Simulation summary

We ran r2SCAN meta-GGA on InSbF6 in C2/m and found that its d$_{NN}$(In–F) is 2.08 Å and its d$_{NN}$(Sb–F) is 2.19 Å. When DyWB$_{4}$ in Pbam is calculated with r2SCAN meta-GGA, the first-neighbor distance r(B–B) is 1.76 Å, the d$_{NN}$(W–B) is 2.36 Å and the d$_{NN}$(Dy–B) is 2.67 Å. We ran r2SCAN meta-GGA on TaNb$_{6}$Al in Cmmm and found that its d$_{NN}$(Ta–Nb) is 2.80 Å, its first-neighbor distance r(Nb–Nb) is 2.84 Å and its d$_{NN}$(Nb–Al) is 2.85 Å. We ran r2SCAN meta-GGA on Sc$_{2}$Mn$_{2}$GeSiC in Cm and found that its d$_{NN}$(Mn–C) is 1.84 Å, its d$_{NN}$(Mn–Si) is 2.34 Å, its d$_{NN}$(Sc–C) is 2.39 Å and its d$_{NN}$(Mn–Ge) is 2.41 Å. We ran r2SCAN meta-GGA on Na$_{3}$Sr(O$_{2}$)$_{4}$ in Fmmm and found that its first-neighbor distance r(O–O) is 1.36 Å, its d$_{NN}$(Na–O) is 2.38 Å and its d$_{NN}$(Sr–O) is 2.51 Å. When ScMg2Pt in Cmcm is calculated with r2SCAN meta-GGA, the d$_{NN}$(Mg–Pt) is 2.73 Å and the d$_{NN}$(Sc–Pt) is 2.75 Å. We ran r2SCAN+U on FeGaO$_{3}$ in P1 and found that its d$_{NN}$(Ga–O) is 1.82 Å and its d$_{NN}$(Fe–O) is 1.88 Å. We ran r2SCAN meta-GGA on Rh$_{6}$ZnGa$_{5}$ in Cmmm and found that its d$_{NN}$(Rh–Ga) is 2.57 Å and its d$_{NN}$(Rh–Zn) is 2.61 Å.